Simulation summary

When ThOF2 (space group P63/mmc) is calculated with r2SCAN, the r2SCAN high-frequency relative permittivity is 3.63.